DFT results

Q: What does r²SCAN+rVV10 give for the (10-1) ordered AgMg<sub>2.5</sub>Cd<sub>1.5</sub>I<sub>9</sub> surface (P1)?
A: The surface energy is 0.20 J/m2.